{"formula": "Zr3Co8Al", "sg": "R3m", "xc": "DFT (r2SCAN)", "DOS at E_F [per eV per atom]": 0.93}
{"formula": "LiScW2O8", "sg": "C2/c", "xc": "r2SCAN shifted to the HSE06 gap", "threshold energy for direct absorption of 1 per micrometer [eV]": 5.06, "calculated offset of the absorption onset above the band gap [eV]": 0.15, "threshold energy for direct absorption of 10 per micrometer [eV]": 5.14, "direct optical absorption coefficient α at λ = 589 nm [per μm]": 0.00, "ideal solar conversion efficiency of a 0.5 micron thick PV cell without phonon-assisted absorption [%]": 0.0}
{"formula": "CaLa2FeO6", "sg": "P-1", "xc": "r2SCAN+U", "ratio of bulk to shear moduli (K/G)": 2.77, "longitudinal sound velocity [km s⁻¹]": 5.85, "shear sound velocity [km s⁻¹]": 2.89, "v_m [km s⁻¹]": 3.24, "T_D [K]": 412, "glass limit of κ_lat [W m⁻¹ K⁻¹]": 1.2}
{"formula": "C18H26CuN4O4", "sg": "P-1", "xc": "r2SCAN+rVV10", "Cu magnetic moment [μ_B]": 0.65}
{"formula": "CuGaO2", "sg": "I-42d", "xc": "DFT (r2SCAN)", "optical reflectivity R at 450 nm [%]": 10, "optical reflectivity R at 550 nm [%]": 10, "optical reflectivity R at 633 nm [%]": 10, "optical reflectivity R at 650 nm [%]": 10}
{"formula": "Bi2Si2O7", "sg": "C2/m", "xc": "DFT (r2SCAN)", "m_h* (∥ b) [m0]": 0.73, "valence-band hole effective mass at an angle of 15° to the reciprocal axis a* [m0]": 0.97, "effective hole mass along a direction tilted 15° from the c axis [m0]": 2.2}
{"formula": "YMg30VO32", "sg": "P4/mmm", "xc": "hybrid DFT (HSE06)", "calculated energy gap [eV]": 0.0}
{"formula": "La4GeTe3", "sg": "Cmmm", "xc": "r2SCAN+rVV10", "volume per atom [A^3/atom]": 33}
{"formula": "Ca3Cu2Sn3", "sg": "Cmcm", "xc": "DFT (r2SCAN)", "calculated energy gap [eV]": 0.0}
{"formula": "PdAu2Ga3", "sg": "Pmc21", "xc": "DFT (r2SCAN)", "spectral extent of optical hyperbolicity [eV]": 0.00, "⟨ε_2^inter⟩ (800–2500 nm)": 50}
{"formula": "Y3IrAl3Sn2", "sg": "P-62m", "xc": "DFT (r2SCAN)", "unscreened Drude ħω_p [eV]": 3.01, "minimum unscreened ħω_p over polarizations [eV]": 2.93, "lowest plasmon frequency [eV]": 14.58, "solar absorptance α_s (opaque) [%]": 53, "luminous transmittance of a 10 nm thick film [%]": 23, "spectral extent of optical hyperbolicity [eV]": 0.00}
{"formula": "K3InF7", "sg": "Cm", "xc": "DFT (r2SCAN)", "electron effective mass along b [m0]": 6.7, "electron effective mass m_e* at 19° to [101] [m0]": 7.6, "electron effective mass m_e* at 8° to [10−1] [m0]": 15}
{"formula": "FeRhSi", "sg": "P4/nmm", "xc": "DFT (r2SCAN)", "net magnetization [μ_B/atom]": 0.0}
{"formula": "Li4Sr3As2P2", "sg": "Immm", "xc": "DFT (r2SCAN)", "magnitude of C_Q(As) [MHz]": 23.0, "highest ν_NQR(As) [MHz]": 12.3, "V_zz at the P nucleus [×10²¹ V/m²]": 12.0, "(V_xx − V_yy)/V_zz at the P site": 0.09}
{"formula": "VP3O9", "sg": "Cc", "xc": "hybrid DFT (HSE06)", "highest V on-site moment magnitude within atom-centered spheres [μ_B]": 1.56}
{"formula": "beta-Y2NCl3", "xc": "DFT (r2SCAN)", "elastic stiffness C11 [GPa]": 26.9, "elastic stiffness C12 [GPa]": 14.9, "elastic stiffness C13 [GPa]": 11.1, "elastic stiffness C22 [GPa]": 99.3, "elastic stiffness C23 [GPa]": 21.4, "elastic stiffness C33 [GPa]": 98.2}
{"formula": "Ca2ScHfO6", "sg": "P21/c", "xc": "DFT (r2SCAN)", "shear elastic modulus [GPa]": 59.2, "E [GPa]": 157, "Poisson's ratio": 0.32, "crystal density [g/cm³]": 5.24, "bulk modulus [GPa]": 148, "Ranganathan–Ostoja-Starzewski anisotropy index": 0.27}
{"formula": "Zr3Mn4Ge4", "sg": "Immm", "xc": "DFT (r2SCAN)", "remark": "metallic, and in good metals electrons carry most of the heat", "ratio of bulk to shear moduli (K/G)": 1.45, "longitudinal sound velocity [km s⁻¹]": 5.46, "shear sound velocity [km s⁻¹]": 3.27, "v_m [km s⁻¹]": 3.62, "T_D [K]": 422, "glass limit of κ_lat [W m⁻¹ K⁻¹]": 1.0}
{"formula": "V5Ni4Pd", "sg": "P4/mmm", "xc": "DFT (r2SCAN)", "mean Bader charge on vanadium atoms [e]": 0.83, "mean Bader charge on nickel atoms [e]": -0.83, "mean Bader charge on palladium atoms [e]": -0.85}
{"formula": "CaSbS3", "sg": "Pnma", "xc": "DFT (r2SCAN)", "σ_abs/V for a small spherical nanoparticle in water at λ = 400–700 nm [μm²/μm³]": 12, "σ_abs/V for a small spherical nanoparticle in water at λ = 700–1350 nm [μm²/μm³]": 6.4}
{"formula": "Mn2PtSb6", "sg": "P-31m", "xc": "DFT (r2SCAN)", "Sb 5p electron count per atom (filled states)": 3.4, "occupied Sb 5p band center relative to the Fermi level [eV]": -3.08}
{"formula": "MgWRh2", "sg": "P4/mmm", "xc": "DFT (r2SCAN)", "real part of the dielectric constant at a wavelength of 633 nm": -1.6, "optical dielectric constant (imaginary part, 633 nm)": 24}
{"formula": "Tl2GeAs2Te6", "sg": "P-3", "xc": "r2SCAN+rVV10", "Ge 4p electron count per atom (filled states)": 2.4, "occupied Ge 4p band center relative to the Fermi level [eV]": -4.85, "As 4s electron count per atom (filled states)": 1.8, "occupied As 4s band center relative to the Fermi level [eV]": -11.08, "As 4p electron count per atom (filled states)": 3.1, "occupied As 4p band center relative to the Fermi level [eV]": -3.80}
{"formula": "Ba4TeSeI2", "sg": "P2/m", "xc": "r2SCAN+rVV10", "unscreened Drude ħω_p [eV]": 3.15, "minimum unscreened ħω_p over polarizations [eV]": 3.08, "lowest plasmon frequency [eV]": 1.77, "transparency bandwidth above the plasmon resonance [eV]": 1.84, "solar absorptance α_s (opaque) [%]": 59, "luminous transmittance of a 10 nm thick film [%]": 93}